Simulation summary

Task: estimate the HSE06 result for a vacancy–Al defect pair (VO–AlTi) in anatase TiO2 [#141] (charge +2, spin 1/2, about C1 symmetry, nucleus: Ti with 6 O at 1.86 to 2.05 Å, 2.05 Å from the atom with the most spin) (remark: the defect's images may have set the spin's place).
Answer: ⁴⁷Ti principal hyperfine coupling constant (smallest in magnitude) 3.05 MHz, ⁴⁷Ti principal hyperfine coupling constant (intermediate in magnitude) 3.66 MHz, principal value of A(⁴⁷Ti) with the largest magnitude 3.75 MHz and a_iso^core(⁴⁷Ti) -1.38 MHz